First-principles data

Formula  Space group  Case  Theory  Generalized coordinate change ΔQ, charge states +2/+1 [amu^½ Å]  Largest single-atom relaxation between charge states +2 and +1 [Å]
alpha-aluminium oxide  R-3c, no. 167  Cu(i) center, spin-polarized, total moment 1 μB at charge state +2 and 0 μB at charge state +1  DFT-HSE06  1.39  0.13